DFT results

At the rev-vdW-DF2 level, the reaction cyclo[CCCCHCHCH]* → CCHCHCHCC* on Si/Ti-terminated C54-TiSi2(131) (axes a < b < c) (remark: this method missed its lab check) shows an activation barrier from the adsorbed reactant of 1.16 eV.